Relaxed structures from a DFT study of SiH2Cl2 adsorbed on Si-terminated CoSi2(111) precovered with 1.3 iPr-amd per nm²

They can include metastable forms and reference structures, such as a clean host or a free molecule. Learned potentials proposed many of the starting structures, and made any amorphous part.

A slab (C16Cl2Co48H36N4Si97), relaxed in rev-vdW-DF2 with the first 72 atoms held:
203
Lattice="13.1029 0 0 -6.5515 11.3475 0 0 0 30" pbc="T T F"
Si 4.368 0 6
Si 10.919 0 6
Si 1.092 1.891 6
Si 7.643 1.891 6
Si -2.184 3.783 6
Si 4.368 3.783 6
Si 1.092 5.674 6
Si 7.643 5.674 6
Si -2.184 7.565 6
Si 4.368 7.565 6
Si -5.46 9.456 6
Si 1.092 9.456 6
Co 2.184 0 6.772
Co 8.735 0 6.772
Co -1.092 1.891 6.772
Co 5.46 1.891 6.772
Co 2.184 3.783 6.772
Co 8.735 3.783 6.772
Co -1.092 5.674 6.772
Co 5.459 5.674 6.772
Co -4.368 7.565 6.772
Co 2.184 7.565 6.772
Co -1.092 9.456 6.772
Co 5.459 9.456 6.772
Si 0 0 7.544
Si 6.551 0 7.544
Si 3.276 1.891 7.544
Si 9.827 1.891 7.544
Si 0 3.783 7.544
Si 6.551 3.783 7.544
Si -3.276 5.674 7.544
Si 3.276 5.674 7.544
Si 0 7.565 7.544
Si 6.551 7.565 7.544
Si -3.276 9.456 7.544
Si 3.276 9.456 7.544
Si 2.184 0 9.088
Si 8.735 0 9.088
Si -1.092 1.891 9.088
Si 5.46 1.891 9.088
Si 2.184 3.783 9.088
Si 8.735 3.783 9.088
Si -1.092 5.674 9.088
Si 5.459 5.674 9.088
Si -4.368 7.565 9.088
Si 2.184 7.565 9.088
Si -1.092 9.456 9.088
Si 5.459 9.456 9.088
Co 0 0 9.861
Co 6.551 0 9.861
Co 3.276 1.891 9.861
Co 9.827 1.891 9.861
Co 0 3.783 9.861
Co 6.551 3.783 9.861
Co -3.276 5.674 9.861
Co 3.276 5.674 9.861
Co 0 7.565 9.861
Co 6.551 7.565 9.861
Co -3.276 9.456 9.861
Co 3.276 9.456 9.861
Si 4.368 0 10.633
Si 10.919 0 10.633
Si 1.092 1.891 10.633
Si 7.643 1.891 10.633
Si -2.184 3.783 10.633
Si 4.368 3.783 10.633
Si 1.092 5.674 10.633
Si 7.643 5.674 10.633
Si -2.184 7.565 10.633
Si 4.368 7.565 10.633
Si -5.46 9.456 10.633
Si 1.092 9.456 10.633
Si 6.547 0.018 12.189
Si 3.274 1.881 12.184
Si 9.827 1.895 12.185
Si -0.008 3.765 12.19
Si 6.565 3.784 12.178
Si -3.271 5.668 12.182
Si 3.266 5.671 12.179
Si -0.003 7.566 12.181
Si 6.576 7.561 12.188
Si -3.272 9.463 12.181
Si 3.267 9.455 12.18
Si -6.54 11.341 12.177
Co 4.374 3.779 12.915
Co 1.076 5.669 12.929
Co -2.186 7.568 12.928
Co 4.369 7.562 12.918
Co 1.079 9.462 12.933
Co 4.371 11.346 12.917
Co 4.362 0.004 12.96
Co 1.1 1.874 12.95
Co 7.656 1.908 12.959
Co 10.91 3.776 12.956
Co 7.669 5.66 12.975
Co -5.436 9.465 12.966
Si 5.467 1.903 13.714
Si 12.014 1.877 13.712
Si 2.179 3.783 13.685
Si -1.106 5.669 13.72
Si 5.469 5.674 13.663
Si -4.358 7.567 13.729
Si 2.173 7.563 13.697
Si -1.102 9.461 13.73
Si 5.469 9.451 13.661
Si 2.179 11.345 13.696
Si 2.191 0.004 13.787
Si 8.746 3.777 13.797
Si 4.353 3.808 15.207
Si 1.047 5.687 15.239
Si -2.161 7.562 15.214
Si 4.333 7.559 15.22
Si 1.051 9.436 15.244
Si 4.353 11.317 15.209
Si 4.373 0.003 15.27
Si 1.095 1.879 15.264
Si 7.655 1.897 15.273
Si 10.925 3.769 15.263
Si 7.668 5.646 15.291
Si -5.441 9.476 15.281
Co 5.441 5.672 15.937
Co 5.441 9.445 15.936
Co 5.471 1.921 16.016
Co 12.017 1.856 16.019
Co 2.156 3.808 15.981
Co -1.14 5.66 16.041
Co -4.362 7.567 16.049
Co 2.151 7.557 16.003
Co 2.155 11.312 15.996
Co -1.127 9.459 16.058
Co 2.198 0.03 16.168
Co 8.772 3.743 16.19
Si 9.86 1.766 16.606
Si 3.307 2.005 16.587
Si 3.265 5.684 16.649
Si 6.53 7.556 16.6
Si 3.268 9.437 16.637
Si 6.543 0.007 16.697
Si -0.003 3.772 16.674
Si 6.548 3.792 16.708
Si -0.032 7.555 16.71
Si 6.531 11.337 16.715
Si -3.28 5.748 16.774
Si -3.264 9.388 16.765
N 9.133 4.535 18.102
N -4.005 10.566 18.055
H 10.911 3.49 18.21
H 4.249 0.384 18.254
N 6.82 4.341 18.492
N 6.793 10.707 18.482
H 4.865 3.787 18.68
H 4.816 11.18 18.726
C -5.155 10.175 18.792
C 7.981 4.822 18.869
C 10.222 3.902 18.965
H 5.005 8.65 19.038
H 1.821 8.763 19.017
C -3.021 11.291 18.965
H 2.186 1.67 19.073
H 5.084 6.351 19.106
H 9.034 2.074 19.165
H -1.801 5.781 19.287
C 5.605 4.248 19.36
H -1.839 9.512 19.375
C 5.591 10.726 19.371
C 2.835 1.068 19.727
H 7.35 8.356 19.692
C 9.665 2.737 19.778
C -2.032 4.848 19.824
H -4.013 8.675 19.793
C 4.983 5.556 19.857
H 8.975 6.364 19.945
C -5.001 9.136 19.859
C 5.036 9.386 19.853
C -2.196 10.409 19.901
H -1.067 4.35 20.014
H 3.906 5.387 20.006
H 6.209 2.285 20.095
C 8.142 5.67 20.095
H -0.381 1.32 20.18
H 3.595 1.734 20.156
H 10.502 2.141 20.163
H 4.004 9.567 20.184
H -1.308 10.984 20.206
H 7.233 6.242 20.29
H -0.214 8.318 20.417
Si 1.211 8.72 20.366
C 12.406 0.33 20.539
C 5.876 3.256 20.493
H 2.229 0.677 20.56
H 9.074 3.071 20.645
H 5.581 8.973 20.713
H -2.48 5.08 20.8
H 5.391 5.895 20.821
H -2.728 10.119 20.818
H -5.144 9.539 20.875
H 8.359 5.068 20.991
H 11.483 0.439 21.127
H 4.952 3.105 21.071
H 6.638 3.631 21.191
Cl 1.395 10.6 21.231
H -6.474 11.285 21.215
Cl 2.242 7.366 21.546

A slab (C16Cl2Co48H36N4Si97), relaxed in rev-vdW-DF2 with the first 72 atoms held:
203
Lattice="13.1029 0 0 -6.5515 11.3475 0 0 0 30" pbc="T T F"
Si 4.368 0 6
Si 10.919 0 6
Si 1.092 1.891 6
Si 7.643 1.891 6
Si -2.184 3.783 6
Si 4.368 3.783 6
Si 1.092 5.674 6
Si 7.643 5.674 6
Si -2.184 7.565 6
Si 4.368 7.565 6
Si -5.46 9.456 6
Si 1.092 9.456 6
Co 2.184 0 6.772
Co 8.735 0 6.772
Co -1.092 1.891 6.772
Co 5.46 1.891 6.772
Co 2.184 3.783 6.772
Co 8.735 3.783 6.772
Co -1.092 5.674 6.772
Co 5.459 5.674 6.772
Co -4.368 7.565 6.772
Co 2.184 7.565 6.772
Co -1.092 9.456 6.772
Co 5.459 9.456 6.772
Si 0 0 7.544
Si 6.551 0 7.544
Si 3.276 1.891 7.544
Si 9.827 1.891 7.544
Si 0 3.783 7.544
Si 6.551 3.783 7.544
Si -3.276 5.674 7.544
Si 3.276 5.674 7.544
Si 0 7.565 7.544
Si 6.551 7.565 7.544
Si -3.276 9.456 7.544
Si 3.276 9.456 7.544
Si 2.184 0 9.088
Si 8.735 0 9.088
Si -1.092 1.891 9.088
Si 5.46 1.891 9.088
Si 2.184 3.783 9.088
Si 8.735 3.783 9.088
Si -1.092 5.674 9.088
Si 5.459 5.674 9.088
Si -4.368 7.565 9.088
Si 2.184 7.565 9.088
Si -1.092 9.456 9.088
Si 5.459 9.456 9.088
Co 0 0 9.861
Co 6.551 0 9.861
Co 3.276 1.891 9.861
Co 9.827 1.891 9.861
Co 0 3.783 9.861
Co 6.551 3.783 9.861
Co -3.276 5.674 9.861
Co 3.276 5.674 9.861
Co 0 7.565 9.861
Co 6.551 7.565 9.861
Co -3.276 9.456 9.861
Co 3.276 9.456 9.861
Si 4.368 0 10.633
Si 10.919 0 10.633
Si 1.092 1.891 10.633
Si 7.643 1.891 10.633
Si -2.184 3.783 10.633
Si 4.368 3.783 10.633
Si 1.092 5.674 10.633
Si 7.643 5.674 10.633
Si -2.184 7.565 10.633
Si 4.368 7.565 10.633
Si -5.46 9.456 10.633
Si 1.092 9.456 10.633
Si -0.003 0.004 12.17
Si 3.241 1.887 12.186
Si 9.83 1.898 12.175
Si 0.013 3.809 12.185
Si 6.545 3.78 12.176
Si 9.837 5.648 12.185
Si 3.271 5.68 12.171
Si 0.001 7.57 12.176
Si 6.518 7.56 12.186
Si -3.282 9.452 12.176
Si 3.29 9.483 12.185
Si 0.011 11.323 12.185
Co 7.64 1.887 12.915
Co 4.355 3.78 12.924
Co 7.642 5.672 12.92
Co -2.188 7.559 12.917
Co 7.632 9.453 12.925
Co -2.185 11.345 12.918
Co 10.936 0.042 12.971
Co 1.047 1.898 12.978
Co -2.159 3.755 12.973
Co 1.106 5.715 12.972
Co 4.325 7.572 12.976
Co 1.117 9.428 12.969
Si 8.738 0.004 13.693
Si 5.451 1.885 13.684
Si 2.181 3.792 13.677
Si 8.733 3.777 13.694
Si -1.09 5.678 13.699
Si 5.45 5.669 13.677
Si 8.727 7.558 13.69
Si -1.094 9.449 13.692
Si 5.458 9.466 13.678
Si -4.377 11.342 13.675
Si -1.089 1.898 13.84
Si 2.188 7.571 13.837
Si 7.61 1.888 15.204
Si 4.374 3.758 15.239
Si 7.644 5.66 15.226
Si -2.218 7.558 15.207
Si 7.652 9.43 15.24
Si -2.183 11.333 15.222
Si 10.963 0.05 15.285
Si 1.051 1.859 15.308
Si 10.922 3.758 15.284
Si 1.134 5.723 15.286
Si 4.331 7.534 15.304
Si 1.096 9.429 15.278
Co 2.184 3.765 15.949
Co 5.456 1.871 15.991
Co 8.733 3.773 15.996
Co 5.459 5.65 15.954
Co -1.097 5.662 15.994
Co 8.732 7.544 16
Co -1.092 9.446 15.992
Co 5.464 9.44 15.952
Co -4.367 11.323 15.952
Co 2.181 11.337 15.985
Co 11.999 1.891 16.408
Co 2.177 7.568 16.394
Si 3.276 1.863 16.634
Si 9.703 1.873 16.628
Si 0.069 3.858 16.602
Si -0.122 7.548 16.631
Si 6.551 7.536 16.639
Si 3.347 9.534 16.595
Si 6.544 0.004 16.656
Si 6.556 3.765 16.662
Si 9.816 5.679 16.68
Si -3.266 9.44 16.658
Si 3.302 5.604 16.753
Si 6.579 11.279 16.757
H 10.919 3.701 18.239
H 1.128 9.405 18.22
H 4.324 3.894 18.39
N 2.187 7.666 18.437
H -5.448 9.592 18.372
N -1.091 1.981 18.454
N 3.313 5.656 18.564
N -6.487 11.334 18.569
C 11.29 3.122 19.099
C 1.485 8.819 19.08
C -0.486 1.054 19.19
C 3.948 4.494 19.24
C 2.761 6.725 19.179
C -5.81 10.189 19.231
H 9.476 1.921 19.329
H 2.108 3.354 19.269
H -0.03 4.368 19.314
H 5.488 8.993 19.331
H 3.303 10.013 19.302
H -3.943 11.28 19.445
H 5.823 5.553 19.518
H -0.222 7.494 19.463
H -0.547 9.214 19.716
C 10.025 2.709 19.869
H 9.356 3.581 19.939
C -0.94 4.115 19.88
C 0.211 8.428 19.855
C 2.382 9.79 19.863
Cl 5.722 0.875 20.033
C 2.94 3.585 19.952
H -1.513 5.049 20.002
C 6.336 9.256 19.982
C -4.547 10.558 20.016
H 1.84 10.742 19.979
C 5.191 4.839 20.067
H 3.437 2.64 20.217
H 5.777 3.92 20.221
H 6.872 8.326 20.232
H -3.94 9.648 20.151
C -0.324 1.18 20.684
C 2.872 6.838 20.679
H 0.63 1.686 20.901
H 10.219 2.351 20.891
H -0.644 3.765 20.878
H 2.529 4.013 20.878
H 3.809 7.357 20.937
H 0.376 8.302 20.937
H 2.66 9.429 20.862
H 5.945 9.679 20.919
H -4.754 10.972 21.013
H 11.977 1.76 21.137
H 4.959 5.253 21.058
H 2.042 7.399 21.107
H 12.804 0.2 21.165
H 2.895 5.854 21.151
Si 5.437 0.156 21.935
H -1.868 10.23 21.866
H 6.756 0.008 22.597
Cl 4.315 1.495 23.034

A slab (C16Cl2Co48H36N4Si97), relaxed in rev-vdW-DF2 with the first 72 atoms held:
203
Lattice="13.1029 0 0 -6.5515 11.3475 0 0 0 30" pbc="T T F"
Si 4.368 0 6
Si 10.919 0 6
Si 1.092 1.891 6
Si 7.643 1.891 6
Si -2.184 3.783 6
Si 4.368 3.783 6
Si 1.092 5.674 6
Si 7.643 5.674 6
Si -2.184 7.565 6
Si 4.368 7.565 6
Si -5.46 9.456 6
Si 1.092 9.456 6
Co 2.184 0 6.772
Co 8.735 0 6.772
Co -1.092 1.891 6.772
Co 5.46 1.891 6.772
Co 2.184 3.783 6.772
Co 8.735 3.783 6.772
Co -1.092 5.674 6.772
Co 5.459 5.674 6.772
Co -4.368 7.565 6.772
Co 2.184 7.565 6.772
Co -1.092 9.456 6.772
Co 5.459 9.456 6.772
Si 0 0 7.544
Si 6.551 0 7.544
Si 3.276 1.891 7.544
Si 9.827 1.891 7.544
Si 0 3.783 7.544
Si 6.551 3.783 7.544
Si -3.276 5.674 7.544
Si 3.276 5.674 7.544
Si 0 7.565 7.544
Si 6.551 7.565 7.544
Si -3.276 9.456 7.544
Si 3.276 9.456 7.544
Si 2.184 0 9.088
Si 8.735 0 9.088
Si -1.092 1.891 9.088
Si 5.46 1.891 9.088
Si 2.184 3.783 9.088
Si 8.735 3.783 9.088
Si -1.092 5.674 9.088
Si 5.459 5.674 9.088
Si -4.368 7.565 9.088
Si 2.184 7.565 9.088
Si -1.092 9.456 9.088
Si 5.459 9.456 9.088
Co 0 0 9.861
Co 6.551 0 9.861
Co 3.276 1.891 9.861
Co 9.827 1.891 9.861
Co 0 3.783 9.861
Co 6.551 3.783 9.861
Co -3.276 5.674 9.861
Co 3.276 5.674 9.861
Co 0 7.565 9.861
Co 6.551 7.565 9.861
Co -3.276 9.456 9.861
Co 3.276 9.456 9.861
Si 4.368 0 10.633
Si 10.919 0 10.633
Si 1.092 1.891 10.633
Si 7.643 1.891 10.633
Si -2.184 3.783 10.633
Si 4.368 3.783 10.633
Si 1.092 5.674 10.633
Si 7.643 5.674 10.633
Si -2.184 7.565 10.633
Si 4.368 7.565 10.633
Si -5.46 9.456 10.633
Si 1.092 9.456 10.633
Si 6.545 0.017 12.189
Si 3.272 1.883 12.183
Si 9.827 1.894 12.185
Si -0.006 3.762 12.191
Si 6.562 3.784 12.178
Si 3.266 5.67 12.179
Si 9.83 5.663 12.182
Si -0.003 7.564 12.181
Si 6.575 7.562 12.189
Si -3.274 9.462 12.181
Si 3.267 9.453 12.18
Si -6.54 11.34 12.178
Co 4.372 3.779 12.917
Co 1.077 5.668 12.928
Co -2.188 7.565 12.923
Co 4.367 7.56 12.92
Co 1.079 9.461 12.931
Co 4.372 11.345 12.918
Co 4.359 0.006 12.956
Co 1.1 1.871 12.956
Co 7.654 1.907 12.956
Co 10.911 3.772 12.957
Co 7.666 5.658 12.973
Co -5.436 9.466 12.97
Si 5.466 1.902 13.714
Si 12.015 1.874 13.716
Si 2.178 3.782 13.69
Si -1.106 5.667 13.715
Si 5.468 5.672 13.669
Si -4.36 7.564 13.727
Si 2.172 7.562 13.699
Si 5.468 9.449 13.662
Si -1.105 9.46 13.719
Si 2.18 11.345 13.693
Si 2.191 0.003 13.793
Si 8.745 3.775 13.794
Si 4.351 3.804 15.209
Si 1.049 5.683 15.237
Si -2.167 7.559 15.207
Si 4.33 7.556 15.223
Si 1.049 9.437 15.24
Si 4.353 11.314 15.211
Si 4.371 0.006 15.264
Si 1.099 1.873 15.272
Si 7.653 1.896 15.27
Si 10.927 3.762 15.266
Si 7.662 5.641 15.289
Si -5.441 9.474 15.286
Co 5.438 5.669 15.945
Co 5.436 9.442 15.934
Co 12.023 1.846 16.024
Co 5.468 1.918 16.018
Co 2.155 3.805 15.988
Co -1.136 5.658 16.034
Co 2.146 7.558 16.01
Co 8.736 7.558 16.047
Co -1.139 9.458 16.039
Co 2.155 11.312 15.992
Co 2.21 0.027 16.184
Co 8.767 3.74 16.182
Si 9.861 1.765 16.607
Si 3.307 2.005 16.602
Si 6.529 7.558 16.603
Si 3.262 9.437 16.646
Si 6.543 0.001 16.682
Si -0.007 3.771 16.681
Si 6.544 3.784 16.716
Si 3.262 5.681 16.651
Si -0.039 7.561 16.686
Si 6.541 11.32 16.72
Si -3.272 5.744 16.762
Si -3.274 9.376 16.765
N 9.13 4.554 18.076
N -3.977 10.57 18.088
H 4.319 0.324 18.219
H 10.88 3.46 18.234
N 6.822 4.365 18.492
N 6.814 10.718 18.494
H 4.86 3.837 18.72
H 4.846 11.224 18.704
C 7.976 4.891 18.827
C -5.123 10.239 18.85
C 10.185 3.901 18.968
H 5.109 8.655 19.038
C -2.918 11.235 18.963
H 5.023 6.367 19.11
H 2.378 1.67 19.151
H 8.943 2.11 19.175
H -1.795 5.75 19.291
H -1.783 9.396 19.288
C 5.621 4.291 19.381
H 2.451 7.455 19.427
C 5.598 10.755 19.366
H -0.041 7.493 19.578
C 3.022 1.028 19.773
C 9.573 2.772 19.791
C -2.072 4.836 19.838
C 5.006 9.418 19.822
C -2.052 10.315 19.83
C 5.027 5.601 19.898
H 9.075 6.384 19.884
H 7.316 6.605 19.888
H -4.084 8.69 19.871
C 8.118 5.863 19.959
C -4.939 9.351 20.043
H 3.931 9.571 19.998
H -1.107 10.842 20.04
H 6.227 2.328 20.114
H -1.131 4.314 20.075
H -0.375 1.345 20.183
H 3.83 1.651 20.176
H 10.382 2.167 20.221
H 3.98 5.405 20.177
H 7.273 8.743 20.21
Si 1.256 7.516 20.295
C 12.398 0.358 20.538
C 5.91 3.303 20.514
H 2.43 0.665 20.627
H 8.967 3.155 20.627
H -2.548 5.1 20.793
H 5.537 5.986 20.793
H 5.438 9.051 20.765
H -2.505 10.059 20.798
H 8.051 5.381 20.949
H -4.746 9.927 20.963
H 11.463 0.477 21.106
H 5 3.166 21.115
H 6.694 3.677 21.189
H -6.501 11.309 21.232
Cl 1.338 9.264 21.406
Cl 1.302 5.893 21.584

A slab (C16Cl2Co48H36N4Si97), relaxed in rev-vdW-DF2 with the first 72 atoms held:
203
Lattice="13.1029 0 0 -6.5515 11.3475 0 0 0 30" pbc="T T F"
Si 4.368 0 6
Si 10.919 0 6
Si 1.092 1.891 6
Si 7.643 1.891 6
Si -2.184 3.783 6
Si 4.368 3.783 6
Si 1.092 5.674 6
Si 7.643 5.674 6
Si -2.184 7.565 6
Si 4.368 7.565 6
Si -5.46 9.456 6
Si 1.092 9.456 6
Co 2.184 0 6.772
Co 8.735 0 6.772
Co -1.092 1.891 6.772
Co 5.46 1.891 6.772
Co 2.184 3.783 6.772
Co 8.735 3.783 6.772
Co -1.092 5.674 6.772
Co 5.459 5.674 6.772
Co -4.368 7.565 6.772
Co 2.184 7.565 6.772
Co -1.092 9.456 6.772
Co 5.459 9.456 6.772
Si 0 0 7.544
Si 6.551 0 7.544
Si 3.276 1.891 7.544
Si 9.827 1.891 7.544
Si 0 3.783 7.544
Si 6.551 3.783 7.544
Si -3.276 5.674 7.544
Si 3.276 5.674 7.544
Si 0 7.565 7.544
Si 6.551 7.565 7.544
Si -3.276 9.456 7.544
Si 3.276 9.456 7.544
Si 2.184 0 9.088
Si 8.735 0 9.088
Si -1.092 1.891 9.088
Si 5.46 1.891 9.088
Si 2.184 3.783 9.088
Si 8.735 3.783 9.088
Si -1.092 5.674 9.088
Si 5.459 5.674 9.088
Si -4.368 7.565 9.088
Si 2.184 7.565 9.088
Si -1.092 9.456 9.088
Si 5.459 9.456 9.088
Co 0 0 9.861
Co 6.551 0 9.861
Co 3.276 1.891 9.861
Co 9.827 1.891 9.861
Co 0 3.783 9.861
Co 6.551 3.783 9.861
Co -3.276 5.674 9.861
Co 3.276 5.674 9.861
Co 0 7.565 9.861
Co 6.551 7.565 9.861
Co -3.276 9.456 9.861
Co 3.276 9.456 9.861
Si 4.368 0 10.633
Si 10.919 0 10.633
Si 1.092 1.891 10.633
Si 7.643 1.891 10.633
Si -2.184 3.783 10.633
Si 4.368 3.783 10.633
Si 1.092 5.674 10.633
Si 7.643 5.674 10.633
Si -2.184 7.565 10.633
Si 4.368 7.565 10.633
Si -5.46 9.456 10.633
Si 1.092 9.456 10.633
Si 13.097 0.006 12.171
Si 3.242 1.886 12.186
Si 9.828 1.896 12.176
Si 0.015 3.809 12.184
Si 6.545 3.777 12.176
Si 9.838 5.649 12.185
Si 3.272 5.678 12.17
Si 0.003 7.571 12.175
Si 6.516 7.561 12.186
Si -3.283 9.454 12.176
Si 3.289 9.483 12.185
Si 0.01 11.321 12.185
Co 7.639 1.884 12.916
Co 4.356 3.778 12.925
Co 7.642 5.671 12.917
Co -2.187 7.561 12.914
Co 7.63 9.454 12.924
Co -2.185 11.345 12.92
Co 10.933 0.041 12.973
Co 1.049 1.898 12.976
Co -2.159 3.753 12.968
Co 1.109 5.716 12.971
Co 4.323 7.572 12.978
Co 1.117 9.427 12.973
Si 8.737 0.003 13.7
Si 5.451 1.884 13.69
Si 2.182 3.792 13.679
Si 8.733 3.775 13.69
Si -1.089 5.678 13.692
Si 5.45 5.668 13.674
Si 8.726 7.559 13.682
Si -1.094 9.451 13.695
Si 5.457 9.466 13.679
Si -4.378 11.343 13.677
Si -1.088 1.896 13.837
Si 2.187 7.572 13.841
Si 7.609 1.882 15.206
Si 4.375 3.756 15.24
Si 7.643 5.66 15.22
Si -2.216 7.562 15.203
Si 7.649 9.431 15.239
Si -2.184 11.333 15.226
Si 10.961 0.049 15.288
Si 1.053 1.86 15.306
Si 10.924 3.755 15.277
Si 1.136 5.723 15.285
Si 4.327 7.533 15.309
Si 1.094 9.43 15.285
Co 5.46 5.65 15.949
Co 5.455 1.87 15.999
Co 2.187 3.766 15.953
Co 8.735 3.771 15.988
Co -1.095 5.663 15.982
Co 8.731 7.544 15.988
Co -1.094 9.447 15.997
Co 5.46 9.438 15.953
Co -4.371 11.324 15.956
Co 2.179 11.335 15.995
Co 12 1.894 16.398
Co 2.172 7.563 16.41
Si 3.274 1.863 16.64
Si 9.703 1.874 16.632
Si 0.071 3.86 16.595
Si 9.819 5.675 16.648
Si -0.124 7.546 16.629
Si 6.553 7.537 16.636
Si 3.345 9.531 16.605
Si 6.54 0.005 16.681
Si 6.561 3.766 16.655
Si -3.271 9.44 16.659
Si 3.305 5.603 16.758
Si 6.575 11.279 16.758
H -2.129 3.75 18.218
H 1.105 9.376 18.242
N -1.11 1.988 18.442
H 4.411 3.932 18.371
H -5.455 9.604 18.397
N 2.183 7.647 18.456
N 3.345 5.656 18.57
N -6.523 11.332 18.57
C -1.786 3.16 19.082
C 1.47 8.794 19.102
C -0.53 1.052 19.184
C 4.044 4.522 19.231
C 2.789 6.72 19.192
C -5.841 10.199 19.247
H 2.259 3.296 19.338
H 0.089 4.26 19.319
H -0.354 7.607 19.332
H 5.463 8.993 19.326
H 3.273 10.008 19.328
H 9.503 1.97 19.392
H 5.893 5.646 19.443
H 2.534 0.006 19.491
H 9.353 3.683 19.818
C 10.032 2.817 19.858
C -0.859 4.107 19.858
H -1.35 5.09 19.927
Cl -3.73 6.824 19.932
C 0.199 8.393 19.87
H -0.464 9.271 19.933
C 2.352 9.776 19.886
C 3.105 3.572 19.984
C 5.302 4.913 20.013
C 6.305 9.255 19.985
C -4.599 10.603 20.049
H 1.798 10.722 19.996
H 5.928 4.016 20.147
H 3.658 2.652 20.231
H 6.841 8.326 20.233
H -3.959 9.718 20.181
C -0.419 1.167 20.684
C 2.941 6.841 20.687
H 0.516 1.688 20.942
H 10.201 2.576 20.918
H -0.63 3.765 20.877
H 2.712 3.986 20.925
H 3.886 7.358 20.914
H 0.387 8.04 20.895
H 2.63 9.426 20.889
H 5.903 9.67 20.922
H 5.092 5.322 21.011
H -4.832 11.001 21.047
H 11.853 1.726 21.111
H 2.128 7.408 21.138
H 12.709 0.183 21.156
H 2.976 5.859 21.162
Si -3.571 6.689 21.974
H -2.2 6.243 22.325
H -3.914 8.003 22.572
Cl 8.198 5.291 22.69
